Task: estimate the r²SCAN result for Ta2Co5AlB2 [P4/mbm, No. 127].
Answer: resistivity times mean free path along worst axis 36.5 ×10⁻¹⁶ Ω m² and spin polarisation of current 94 %

Q: What does r²SCAN give for Zn2In3Ga4 [P-1, No. 2]?
A: The resistivity times mean free path along worst axis is 14.8 ×10⁻¹⁶ Ω m².

Task: estimate the r²SCAN result for Sr2Au2Al3 [C2/m].
Answer: resistivity times mean free path along worst axis 26.5 ×10⁻¹⁶ Ω m²

Q: What does r²SCAN give for Y2Ir3ZnSi4 [P-4m2, No. 115]?
A: The resistivity times mean free path along worst axis is 37.2 ×10⁻¹⁶ Ω m².

Task: estimate the r²SCAN result for La8Ir3Pt2 [P-1].
Answer: resistivity times mean free path along worst axis 37.2 ×10⁻¹⁶ Ω m²

Task: estimate the r²SCAN result for LaNiIr [Imma, No. 74].
Answer: resistivity times mean free path along worst axis 19.1 ×10⁻¹⁶ Ω m²

Task: estimate the r²SCAN result for TiV14W [Cmmm, No. 65].
Answer: resistivity times mean free path along worst axis 9.72 ×10⁻¹⁶ Ω m² and spin polarisation of current 6 %

Task: estimate the r²SCAN result for MgCo3In2 [P4/mmm].
Answer: resistivity times mean free path along worst axis 29.3 ×10⁻¹⁶ Ω m²

Q: What does r²SCAN give for Nb2Ni2In [P42/mnm, No. 136]?
A: The resistivity times mean free path along worst axis is 38.5 ×10⁻¹⁶ Ω m².

Task: estimate the r²SCAN result for Ti5CrCo6 [Cmmm, No. 65].
Answer: resistivity times mean free path along worst axis 27.1 ×10⁻¹⁶ Ω m² and spin polarisation of current 27 %

Task: estimate the r2SCAN+rVV10 result for P2Te [C2/m, No. 12].
Answer: resistivity times mean free path along worst axis 66.7 ×10⁻¹⁶ Ω m²

Q: What does r²SCAN give for ZrPd6Cu [P4/mmm, No. 123]?
A: The resistivity times mean free path along worst axis is 14.9 ×10⁻¹⁶ Ω m².

Task: estimate the r²SCAN result for Ta6Cr5Al [Immm].
Answer: resistivity times mean free path along worst axis 22.2 ×10⁻¹⁶ Ω m²

Q: What does r²SCAN give for FePd4Ag2 [R-3m]?
A: The resistivity times mean free path along worst axis is 25.6 ×10⁻¹⁶ Ω m².

Q: What does r²SCAN give for MgAg5Sn [C2/c, No. 15]?
A: The resistivity times mean free path along worst axis is 17.2 ×10⁻¹⁶ Ω m².

Task: estimate the r²SCAN result for HfCrAl [Imma, No. 74].
Answer: resistivity times mean free path along worst axis 22.9 ×10⁻¹⁶ Ω m²